Simulation summary

V5Ni4Pd (P4/mmm, tetragonal) | r2SCAN meta-GGA | largest spin moment within a sphere 0.69 μB
PdNpCl6 (C2/m, monoclinic) | r2SCAN+rVV10 | largest spin moment within a sphere 2.83 μB
Ba2NiRhO6 (Fm-3m) | r2SCAN+U | largest spin moment within a sphere 1.71 μB
Y5Al (Cmmm, orthorhombic) | r2SCAN meta-GGA | largest spin moment within a sphere 0.31 μB
MgInVO4 (P4122) | r2SCAN+U | largest spin moment within a sphere 1.53 μB | mean spin splitting in the top 1 eV of filled states 0.041 eV | mean spin splitting in the bottom 1 eV of empty states 0.035 eV | best other order less best altermagnet 0.2 meV per magnetic atom
Ca2Mg2PuN4 (C2/m, monoclinic) | r2SCAN meta-GGA | largest spin moment within a sphere 3.60 μB
LiCoAlF6 (P4_2nm, tetragonal) | r2SCAN+U | largest spin moment within a sphere 2.65 μB | best other order less best altermagnet -0.5 meV per magnetic atom
Ra3PuSe7 (Imm2, orthorhombic) | r2SCAN+rVV10 | largest spin moment within a sphere 4.28 μB
La2Mn3Sn5 (Ibam, orthorhombic) | r2SCAN meta-GGA | largest spin moment within a sphere 3.97 μB | best other order less best altermagnet -29 meV per magnetic atom
TaVTe3 (C2/m) | r2SCAN+rVV10 | largest spin moment within a sphere 1.04 μB
Ru(SO4)2 (C2/m, monoclinic) | r2SCAN+rVV10 | largest spin moment within a sphere 1.10 μB
HfCo2Ir (P4/mmm, tetragonal) | r2SCAN meta-GGA | largest spin moment within a sphere 1.51 μB | best other order less best altermagnet -96 meV per magnetic atom
AlVAsO6 (P42nm) | r2SCAN+U | largest spin moment within a sphere 0.81 μB | mean spin splitting in the top 1 eV of filled states 0.017 eV | mean spin splitting in the bottom 1 eV of empty states 0.064 eV | best other order less best altermagnet 1.7 meV per magnetic atom
InTiVF6 (C2/c, monoclinic) | r2SCAN+U | largest spin moment within a sphere 2.28 μB
Sr2ScWO6 (P-1) | r2SCAN+U | largest spin moment within a sphere 0.41 μB
VPt6Au (P4/mmm, tetragonal) | r2SCAN meta-GGA | largest spin moment within a sphere 1.17 μB